Task: estimate the r2SCAN meta-GGA result for the hydrogen–nitrogen complex (H_i–N_O) in baddeleyite-type hafnium oxide (on O bonded to 3 Hf at 2.08 Å on average, magnetization 1 μB per cell at charge +3 and 0 μB per cell at charge +2, not the lowest-energy form at charge +2) (remark: one charge is never the lowest (negative U); it has rearranged away from the named sites; the pair isn't bound at some charges; the host also self-traps holes; from an extrapolated curve; such barriers missed their lab check, and real ones can be far lower).
Answer: classical hole capture barrier at charge +2 from the configuration coordinate diagram 0.03 eV and activation barrier for capture of a hole at charge +2, Marcus model 0.01 eV